Computed values

When C on Si's site next to F on C's site in 4H-SiC [P63mc] (4H polytype, charge +2, spin 1/2, on the hexagonal site of Si and the quasi-cubic site of C, about Cs symmetry, nucleus: Si with 4 C at 1.89 to 1.97 Å, 3.16 Å from the atom with the most spin) is calculated with PBEsol on HSE06 geometries (remark: the isotropic part lacks core polarization), the isotropic HFCC of ²⁹Si is -129 MHz and the ²⁹Si dipolar hyperfine coupling T (A∥ = a_iso + 2T) is -4.35 MHz.